DFT results

Ti$_{7}$C$_{2}$N$_{5}$ in C2/m (at p = 12 GPa) was studied in MACE-MPA-0 (machine-learned potential), where its cell volume per atom equals 9 Å³/atom.
VMnIrAu in Pmmm was studied in r2SCAN+rVV10 (remark: doubtful), where its cell volume per atom equals 15 Å³/atom.